DFT results

transition state in the aqueous oxidation of the Ge-H bond of Ge(GeH3)3-H (a cluster model of germanium) by H2SO5, 3 further explicit waters, etchant at 1 mol/L, its parts already together, one-step oxidation; at this point: Ge-O forms, H-O forms, Ge-H breaks and O-O breaks by B3LYP-D4/C-PCM -> distance between the central Ge and the leaving H 1.628 angstrom, abs(ν_imag) 770 1/cm, bond-forming Ge–O distance 3.045 angstrom, bond angle between the attacking and departing groups 10 degrees